Computed values

Crystal  Theory  Minimum adsorbate–surface Ta–N distance [Å]  Shortest tantalum-tantalum bond from adsorbate to surface [Å]  Minimum adsorbate–surface F–Ta distance [Å]  Minimum adsorbate–surface N–Ta distance [Å]  Longest Ta-F bond length in the adsorbate [Å]  d_Ta–N of the adsorbed species [Å]
TaNF3 adsorbed on N-terminated ε-TaN(10-11)  rev-vdW-DF2  2.11  2.73  2.04  2.06  2.29  1.91